Calculated properties

We ran r²SCAN+rVV10 on tetragonal Ag2HgSiSe4(103) [I-42m] and found that its surface energy per unit area is 0.43 J m-2. When rhombohedral Y2TiN2 [R-3m] is calculated with r2SCAN meta-GGA, the magnetic moment per atom is 0.00 Bohr magnetons per atom. When cubic BaLaMgRuO6 [F-43m] is calculated with r2SCAN meta-GGA, the site magnetic moment (max.) is 1.52 Bohr magnetons, the magnetization is 0.00 T and the E(lowest non-FM order) − E(FM) is -47 meV per magnetic atom. We ran r2SCAN meta-GGA on rhombohedral Nd2CoS [R-3m] and found that its formation energy is -0.95 eV atom⁻¹. When vacancy-ordered double perovskite Cs2TeCl6 is calculated with r2SCAN meta-GGA, the shear elastic modulus is 7 GPa and the Young's modulus (Y) is 17 GPa. We ran G0W0 from r²SCAN, with spin-orbit coupling where it matters, at 300 K on rhombohedral Lu3AlO6 [R-3] and found that its G0W0 hole density-of-states effective mass is 7.48 m_e. We ran r²SCAN+rVV10 on maslovite (BiPtTe) and found that its a-axis plasma frequency is 3.90 eV, its ħω_p,b is 3.90 eV, its plasma frequency ωp along c is 3.90 eV and its largest principal plasma frequency is 3.90 eV. When wurtz-stannite Li2CdGeO4 is calculated with r2SCAN meta-GGA, the hydrostatic piezoelectric coefficient dh is 0.7 pC/N, the lowest eigenvalue of the piezoelectric strain tensor d_3jk (field along polar axis 3) is -5.6 pC/N, the maximum shear piezoelectric coefficient is 16.7 pC/N and the largest squared coupling factor of the thickness-shear mode is 14.6 %. When tetragonal MgZrSb [I4/mmm] is calculated with G0W0 from r²SCAN, the G0W0 quasiparticle lifetime of electrons 2 eV above the Fermi level is 6.2 fs, the electron IMFP at 2 eV (G0W0) is 2.5 nm, the electron IMFP at 5 eV (G0W0) is 1.0 nm, the G0W0 hole lifetime at 2 eV is 7.0 fs and the inelastic mean free path (IMFP) of 2 eV holes from G₀W₀ is 3.2 nm. When Cu2SiSe3 [Cc] is calculated with an optimally tuned hybrid (PBE-based), the short-range HFX fraction αSR (tuned) is 27.2 % and the spread of the Wannier function used for tuning is 3.28 Å². When orthorhombic RaCaMgAs2 [Cmc2_1] is calculated with r²SCAN+rVV10, the maximum directional lattice thermal conductivity at 300 K from the Boltzmann transport equation with r2SCAN is 2.27 W/m-K. When tetragonal CoBe3 [I4/mmm] is calculated with r2SCAN meta-GGA, the magnetic moment per atom is 0.25 Bohr magnetons per atom.